dissociation of adsorbed N$_2$ into 2 adsorbed N atoms on Ir(111) was studied in optB88-vdW//rev-vdW-DF2 (remark: the same calculation in rev-vdW-DF2 missed its lab check), where its activation barrier from the adsorbed reactant equals 2.54 eV and its energy of the transition state relative to the gas-phase reactant equals 1.94 eV.
Within optB88-vdW//rev-vdW-DF2, the reaction TiH(NH2)Cl* → Ti(NH2)Cl* + H* on N/Ti-terminated TiN(100) (remark: the same calculation in rev-vdW-DF2 missed its lab check) is found to have an activation barrier from the adsorbed reactant of 1.21 eV.
Within RPBE//rev-vdW-DF2, the reaction cyclo[CH2CH2CHCHCH]* → CpH* + H* on Si-terminated HfSi(210) (axes b < c < a) is found to have an activation barrier from the adsorbed reactant of 0.67 eV.
SiBrI$_2$* → SiBrI* + I* on the Si-terminated (10$\bar{1}$1) surface of hexagonal MoSi$_2$ was studied in r²SCAN+rVV10//rev-vdW-DF2 (remark: the same calculation in rev-vdW-DF2 missed its lab check; the surface itself rearranges), where its activation barrier from the adsorbed reactant equals 0.12 eV.
the elementary step AlBrCl2* + * → AlCl2* + Br* on Al3Ta(110) with Al termination was studied in rev-vdW-DF2 (remark: this method missed its lab check), where its activation barrier from the adsorbed reactant equals 0.48 eV and its energy of the transition state relative to the gas-phase reactant equals -1.88 eV.
the surface reaction HCN(a) → CN(a) + H(a) on the Si termination of TiSi(210) (unit cell axes b < c < a) was studied in RPBE//rev-vdW-DF2, where its activation barrier from the adsorbed reactant equals 1.02 eV and its energy of the transition state relative to the gas-phase reactant equals 0.08 eV.
Within optB88-vdW//rev-vdW-DF2, the loss of one H atom from adsorbed CH$_2$CH(CH)O to the Mo(321) surface, leaving CH$_2$CH(C)O* and H* (remark: the same calculation in rev-vdW-DF2 missed its lab check) is found to have an activation barrier from the adsorbed reactant of 0.40 eV.
the loss of one H atom from adsorbed CH$_3$CHCH$_2$ to the Ni(111) surface, leaving CH$_2$CHCH$_2$* and H* was studied in r²SCAN+rVV10//rev-vdW-DF2 (remark: the same calculation in rev-vdW-DF2 missed its lab check), where its activation barrier from the adsorbed reactant equals 0.58 eV and its energy of the transition state relative to the gas-phase reactant equals -0.73 eV.